At the PBEsol level, Mn2SiTeO7 in Cm (-0.8% biaxial strain in the (001) plane) shows a calculated band-gap energy of 0.99 eV.